CuGa2S4 (space group P-42m, No. 111); DFT (r2SCAN); band center ε_3p − E_F of occupied S states: -2.86 eV